- monoclinic Zn$_3$(AsO$_4$)$_2$ (P2$_1$/c): r²SCAN root-mean-square displacement of Zn along one axis at 0 K 0.044 angstrom, root-mean-square displacement of As along one axis at 0 K 0.035 angstrom, root-mean-square displacement of O along one axis at 0 K 0.060 angstrom
- ZnCoFe4O8 (F-43m): r2SCAN+U root-mean-square displacement of Zn along one axis at 0 K 0.040 angstrom, root-mean-square displacement of Co along one axis at 0 K 0.040 angstrom, root-mean-square displacement of Fe along one axis at 0 K 0.039 angstrom, root-mean-square displacement of O along one axis at 0 K 0.052 angstrom
- orthorhombic Ba$_6$As$_3$O (Cmc2$_1$): r2SCAN+rVV10 root-mean-square displacement of Ba along one axis at 0 K 0.044 angstrom, root-mean-square displacement of As along one axis at 0 K 0.051 angstrom, root-mean-square displacement of O along one axis at 0 K 0.069 angstrom
- V2O2(CN2) (P-3m1): r²SCAN root-mean-square displacement of V along one axis at 0 K 0.038 angstrom, root-mean-square displacement of C along one axis at 0 K 0.056 angstrom, root-mean-square displacement of O along one axis at 0 K 0.049 angstrom, root-mean-square displacement of N along one axis at 0 K 0.061 angstrom